Calculated properties

At the r2SCAN+rVV10 with HSE06 band edges level, P63/mmc InSe(0001) on I41/amd ScVO4(100) shows a valence-band offset (InSe minus ScVO4) of 3.32 eV and a conduction-band offset (InSe minus ScVO4) of 0.304 eV. At the r2SCAN+rVV10 with HSE06 band edges level, orthorhombic Sb2S3(101)/cubic Si(100), fit 4 shows a valence-band offset (Sb2S3 minus Si) of -0.466 eV and a conduction-band offset (Sb2S3 minus Si) of 0.203 eV. At the r2SCAN+rVV10 with HSE06 band edges level, P21/c Ba3P14(010) on P42/mnm SnO2(110) shows a valence-band offset (Ba3P14 minus SnO2) of 2.04 eV and a conduction-band offset (Ba3P14 minus SnO2) of 1.62 eV. According to r2SCAN+rVV10 with HSE06 band edges, Fm-3m Xe(111) on P2/c YTaO4(010) has a valence-band offset (Xe minus YTaO4) of 0.473 eV and a conduction-band offset (Xe minus YTaO4) of 1.81 eV. At the r2SCAN+rVV10 with HSE06 band edges level, cubic BeS(110)/trigonal SiO2(01-11) shows a valence-band offset (BeS minus SiO2) of 1.67 eV and a conduction-band offset (BeS minus SiO2) of -2.12 eV. At the r2SCAN+rVV10 with HSE06 band edges level, β-SiB3(110)/cubic Ar(111) shows a valence-band offset (SiB3 minus Ar) of 5.76 eV and a conduction-band offset (SiB3 minus Ar) of -2.46 eV. At the r2SCAN+rVV10 with HSE06 band edges level, rhombohedral YOF(0001)/rhombohedral CaUO4(01-12) shows a valence-band offset (YOF minus CaUO4) of 0.346 eV and a conduction-band offset (YOF minus CaUO4) of 3.42 eV. According to r2SCAN+rVV10 with HSE06 band edges, B1 LuN(100)/cubic AlP(100) has a valence-band offset (LuN minus AlP) of -0.189 eV and a conduction-band offset (LuN minus AlP) of -1.39 eV. According to r2SCAN+rVV10 with HSE06 band edges, hexagonal CdS(0001)B/cubic InAs(111)A has a valence-band offset (CdS minus InAs) of -1.56 eV and a conduction-band offset (CdS minus InAs) of 0.342 eV. According to r2SCAN+rVV10 with HSE06 band edges, rhombohedral InSe(0001)/orthorhombic BaI2(001) has a valence-band offset (InSe minus BaI2) of 0.107 eV and a conduction-band offset (InSe minus BaI2) of -2.67 eV. According to r2SCAN+rVV10 with HSE06 band edges, cubic SrTiO3(100)/TiO2(112) [I41/amd] has a valence-band offset (SrTiO3 minus TiO2) of 2.08 eV and a conduction-band offset (SrTiO3 minus TiO2) of 1.83 eV. Experiment gives the interface of SrTiO3 with TiO2 (anatase) a valence band offset of 0.2 eV (TiO2's edge is the higher). According to r2SCAN+rVV10 with HSE06 band edges, chalcopyrite CaGeN2(001)/B2 TlCl(100) has a valence-band offset (CaGeN2 minus TlCl) of 0.696 eV and a conduction-band offset (CaGeN2 minus TlCl) of 2.44 eV. According to r2SCAN+rVV10 with HSE06 band edges, cubic AgBr(100)/TiO2(100) [P42/mnm] has a valence-band offset (AgBr minus TiO2) of 2.32 eV and a conduction-band offset (AgBr minus TiO2) of 0.888 eV. At the r2SCAN+rVV10 with HSE06 band edges level, hexagonal MoTe2(0001)/trigonal ZrS2(0001) shows a valence-band offset (MoTe2 minus ZrS2) of 0.875 eV and a conduction-band offset (MoTe2 minus ZrS2) of 0.413 eV. According to r2SCAN+rVV10 with HSE06 band edges, rhombohedral GeTe(11-20)/tetragonal Ba2CaWO6(001), fit 3 has a valence-band offset (GeTe minus Ba2CaWO6) of 3.81 eV and a conduction-band offset (GeTe minus Ba2CaWO6) of 0.271 eV. At the r2SCAN+rVV10 with HSE06 band edges level, orthorhombic Rb2S3(100)/cubic ZnTe(110) shows a valence-band offset (Rb2S3 minus ZnTe) of -0.961 eV and a conduction-band offset (Rb2S3 minus ZnTe) of -0.600 eV. According to r2SCAN+rVV10 with HSE06 band edges, P-4m2 AlInAs2(100) [zincblende (110)] on R-3m Ba3As2O8(0001) has a valence-band offset (AlInAs2 minus Ba3As2O8) of 0.997 eV and a conduction-band offset (AlInAs2 minus Ba3As2O8) of -3.87 eV. According to r2SCAN+rVV10 with HSE06 band edges, cubic SrTiO3(110)/yellow TlI(001) has a valence-band offset (SrTiO3 minus TlI) of -1.37 eV and a conduction-band offset (SrTiO3 minus TlI) of -0.285 eV. According to r2SCAN+rVV10 with HSE06 band edges, I4/mmm Ba2ZrO4(001) on P63mc InN(11-20) has a valence-band offset (Ba2ZrO4 minus InN) of -1.94 eV and a conduction-band offset (Ba2ZrO4 minus InN) of 1.99 eV. At the r2SCAN+rVV10 with HSE06 band edges level, I-42d AgGaTe2(110) on Cmc21 K2S3(010), fit 2 shows a valence-band offset (AgGaTe2 minus K2S3) of 0.296 eV and a conduction-band offset (AgGaTe2 minus K2S3) of -1.01 eV. According to r2SCAN+rVV10 with HSE06 band edges, cubic MgTe2(110)/tetragonal CuGaSe2(110) has a valence-band offset (MgTe2 minus CuGaSe2) of 0.0343 eV and a conduction-band offset (MgTe2 minus CuGaSe2) of 0.413 eV. At the r2SCAN+rVV10 with HSE06 band edges level, rhombohedral MgTiO3(0001)/cubic GeTe(111), fit 2 shows a valence-band offset (MgTiO3 minus GeTe) of -4.14 eV and a conduction-band offset (MgTiO3 minus GeTe) of 0.842 eV. At the r2SCAN+rVV10 with HSE06 band edges level, P213 OsSi(110) on F-43m GaP(110) shows a valence-band offset (OsSi minus GaP) of 1.07 eV and a conduction-band offset (OsSi minus GaP) of -0.349 eV. According to r2SCAN+rVV10 with HSE06 band edges, cubic SiGe(110)/cubic KZnF3(100), fit 3 has a valence-band offset (SiGe minus KZnF3) of 3.50 eV and a conduction-band offset (SiGe minus KZnF3) of -1.87 eV. At the r2SCAN+rVV10 with HSE06 band edges level, orthorhombic MoO3(100)/half-Heusler DyNiSb(110) (remark: 4f levels left out) shows a valence-band offset (MoO3 minus DyNiSb) of -2.95 eV and a conduction-band offset (MoO3 minus DyNiSb) of -0.175 eV. At the r2SCAN+rVV10 with HSE06 band edges level, hexagonal GdInO3(11-20)/tetragonal CuGaS2(101) (remark: 4f levels left out) shows a valence-band offset (GdInO3 minus CuGaS2) of -2.16 eV and a conduction-band offset (GdInO3 minus CuGaS2) of -0.803 eV. At the r2SCAN+rVV10 with HSE06 band edges level, P63/mmc K3P(10-10) on Fd-3m Si(111) shows a valence-band offset (K3P minus Si) of -0.00723 eV and a conduction-band offset (K3P minus Si) of -0.250 eV. At the r2SCAN+rVV10 with HSE06 band edges level, cubic GaP(110)/tetragonal BaTiO3(100) shows a valence-band offset (GaP minus BaTiO3) of 2.14 eV and a conduction-band offset (GaP minus BaTiO3) of 1.07 eV. At the r2SCAN+rVV10 with HSE06 band edges level, Fm-3m K2SiF6(111) on Fm-3m BaF2(111) shows a valence-band offset (K2SiF6 minus BaF2) of -1.16 eV and a conduction-band offset (K2SiF6 minus BaF2) of 0.209 eV. At the r2SCAN+rVV10 with HSE06 band edges level, hexagonal MoS2(0001)/rhombohedral MgTiO3(0001) shows a valence-band offset (MoS2 minus MgTiO3) of 1.31 eV and a conduction-band offset (MoS2 minus MgTiO3) of -2.51 eV. At the r2SCAN+rVV10 with HSE06 band edges level, cubic Si(110)/orthorhombic ZnGeN2(010), fit 2 shows a valence-band offset (Si minus ZnGeN2) of 1.68 eV and a conduction-band offset (Si minus ZnGeN2) of -0.466 eV. According to r2SCAN+rVV10 with HSE06 band edges, rhombohedral NaLuS2(10-14)/cubic NaCl(100) has a valence-band offset (NaLuS2 minus NaCl) of 2.71 eV and a conduction-band offset (NaLuS2 minus NaCl) of -0.729 eV.